Calculated properties

aluminum nitride (AlN), Ca$_\text{Al}$–Hf$_\text{Al}$, charge +1, spin 1/2, about C1 symmetry, nucleus: Al with 4 N at 1.85 to 1.90 Å, 1.9 Å from the atom with the most spin, the higher in isotropic coupling's size of 2 such; r2SCAN on HSE06 geometries; ²⁷Al quadrupolar coupling constant: 5.81 MHz; atomic spin population (Voronoi partitioning): -0.006 electrons